DFT results

[r2SCAN+rVV10 with HSE06 band edges] F-43m SiGe(110) on F-43m InAs(110): valence offset (film less substrate) = 0.923 eV, conduction offset (film less substrate) = 1.64 eV
[r2SCAN+rVV10 with HSE06 band edges] PrAlO3(10-11) [R-3c]/TiO2(101) [P4_2/mnm] heterojunction (remark: 4f levels left out): valence offset (film less substrate) = 0.117 eV, conduction offset (film less substrate) = 2.19 eV
[r2SCAN+rVV10 with HSE06 band edges] I-42d MgGeP2(110) on F-43m AlP(110): valence offset (film less substrate) = 0.258 eV, conduction offset (film less substrate) = 0.0784 eV
[r2SCAN+rVV10 with HSE06 band edges] BiGaO3(001) [Pcca]/As2Te3(001) [C2/m] heterojunction: valence offset (film less substrate) = -2.21 eV, conduction offset (film less substrate) = 0.0678 eV
[r2SCAN+rVV10 with HSE06 band edges] P-6m2 InSe(0001) on I41/amd CaCrO4(100): valence offset (film less substrate) = 2.81 eV, conduction offset (film less substrate) = 0.352 eV
[r2SCAN+rVV10 with HSE06 band edges] Sr2NBr(10-14) [R-3m]/LaAsTe(001) [Pnma] heterojunction: valence offset (film less substrate) = -0.855 eV, conduction offset (film less substrate) = 1.57 eV
[r2SCAN+rVV10 with HSE06 band edges] Pm-3m Mg3NF3(100) on F-43m InP(100): valence offset (film less substrate) = -1.94 eV, conduction offset (film less substrate) = 2.16 eV
[r2SCAN+rVV10 with HSE06 band edges] HfS3(001) [P2_1/m]/Lu2Ti2O7(110) [Fd-3m] heterojunction: valence offset (film less substrate) = 0.225 eV, conduction offset (film less substrate) = -2.11 eV
[r2SCAN+rVV10 with HSE06 band edges] Fm-3m Mg2Ge(110) on P42/mnm SnO2(110): valence offset (film less substrate) = 3.51 eV, conduction offset (film less substrate) = 1.08 eV
[r2SCAN+rVV10 with HSE06 band edges] P63/mmc MoSe2(0001) on I-42m Cu2CdGeSe4(001): valence offset (film less substrate) = -0.466 eV, conduction offset (film less substrate) = 0.108 eV
[r2SCAN+rVV10 with HSE06 band edges] AlInN2(010) [Pmc2_1] [wurtzite (10-10)]/BaO2H2(001) [P2_1/c] heterojunction, lattice match 2: valence offset (film less substrate) = 2.44 eV, conduction offset (film less substrate) = -1.53 eV
[r2SCAN+rVV10 with HSE06 band edges] NaHoS2(10-14) [R-3m]/Si(100) [Fd-3m] heterojunction, lattice match 4 (remark: 4f levels left out): valence offset (film less substrate) = -2.18 eV, conduction offset (film less substrate) = -0.181 eV
[r2SCAN+rVV10 with HSE06 band edges] MgAl2O4(110) [Fd-3m]/BaTiO3(11-20) [R3m] heterojunction: valence offset (film less substrate) = -0.493 eV, conduction offset (film less substrate) = 3.11 eV
[r2SCAN+rVV10 with HSE06 band edges] Pmc21 ScAlN2(110) [wurtzite (10-10)] on P3221 SiO2(01-11): valence offset (film less substrate) = 3.18 eV, conduction offset (film less substrate) = -0.473 eV
[r2SCAN+rVV10 with HSE06 band edges] SiC2N4(100) [Pn-3m]/Ba3P14(010) [P2_1/c] heterojunction: valence offset (film less substrate) = -1.65 eV, conduction offset (film less substrate) = 1.48 eV
[r2SCAN+rVV10 with HSE06 band edges] F-43m CdSe(100) on C2/m Ga2O3(100): valence offset (film less substrate) = 2.40 eV, conduction offset (film less substrate) = -0.376 eV
[r2SCAN+rVV10 with HSE06 band edges] IrF3(10-11) [R-3c]/SrTe(100) [Fm-3m] heterojunction: valence offset (film less substrate) = -1.22 eV, conduction offset (film less substrate) = -0.190 eV
[r2SCAN+rVV10 with HSE06 band edges] R-3m Ba2NF(10-14) on I-4 ZnIn2Se4(100): valence offset (film less substrate) = 0.977 eV, conduction offset (film less substrate) = 1.00 eV
[r2SCAN+rVV10 with HSE06 band edges] RuSi(110) [P2_13]/BeS(110) [F-43m] heterojunction: valence offset (film less substrate) = 2.39 eV, conduction offset (film less substrate) = -0.992 eV
[r2SCAN+rVV10 with HSE06 band edges] Fd-3m CoCr2O4(100) on C2/m Al2O3(100): valence offset (film less substrate) = 0.969 eV, conduction offset (film less substrate) = -1.82 eV
[r2SCAN+rVV10 with HSE06 band edges] I-42d CuBSe2(110) on Fd-3m Y2Ti2O7(110): valence offset (film less substrate) = 3.47 eV, conduction offset (film less substrate) = 1.32 eV
[r2SCAN+rVV10 with HSE06 band edges] Sr3Ti2O7(001) [I4/mmm]/RuP2(101) [Pnnm] heterojunction: valence offset (film less substrate) = -1.65 eV, conduction offset (film less substrate) = 0.760 eV
[r2SCAN+rVV10 with HSE06 band edges] LaN(100) [Fm-3m]/AlP(100) [F-43m] heterojunction, lattice match 2: valence offset (film less substrate) = -0.0506 eV, conduction offset (film less substrate) = -1.67 eV
[r2SCAN+rVV10 with HSE06 band edges] PdF4(010) [Fdd2]/Lu2Si2O7(110) [C2/m] heterojunction: valence offset (film less substrate) = -1.21 eV, conduction offset (film less substrate) = -4.98 eV
[r2SCAN+rVV10 with HSE06 band edges] I4/mmm SnF4(001) on Cmcm BaZnOS(010): valence offset (film less substrate) = -5.12 eV, conduction offset (film less substrate) = -2.95 eV
[r2SCAN+rVV10 with HSE06 band edges] HgCdTe2(001) [P-4m2] [zincblende (100)]/Mg2Si(110) [Fm-3m] heterojunction: valence offset (film less substrate) = -0.734 eV, conduction offset (film less substrate) = -0.839 eV
[r2SCAN+rVV10 with HSE06 band edges] GeS(100) [Pnma]/RbSmO2(10-11) [R-3m] heterojunction, lattice match 2 (remark: 4f levels left out): valence offset (film less substrate) = 1.71 eV, conduction offset (film less substrate) = -1.48 eV
[r2SCAN+rVV10 with HSE06 band edges] Fddd Sc2S3(001) on Fd-3m Si(110): valence offset (film less substrate) = -1.63 eV, conduction offset (film less substrate) = -0.813 eV
[r2SCAN+rVV10 with HSE06 band edges] Ba4As2O(001) [I4/mmm]/Ge4As2Te7(0001) [R-3m] heterojunction: valence offset (film less substrate) = 0.659 eV, conduction offset (film less substrate) = 1.63 eV
[r2SCAN+rVV10 with HSE06 band edges] Xe(100) [Fm-3m]/SiB3(010) [Imma] heterojunction, lattice match 4: valence offset (film less substrate) = -2.07 eV, conduction offset (film less substrate) = 2.71 eV
[r2SCAN+rVV10 with HSE06 band edges] MoSe2(0001) [P6_3/mmc]/InGaAs2(112) [P-4m2] [zincblende (110)] heterojunction: valence offset (film less substrate) = -0.375 eV, conduction offset (film less substrate) = 0.467 eV
[r2SCAN+rVV10 with HSE06 band edges] P21/c Bi2O3(010) on Fm-3m MgS(100): valence offset (film less substrate) = -0.794 eV, conduction offset (film less substrate) = -1.57 eV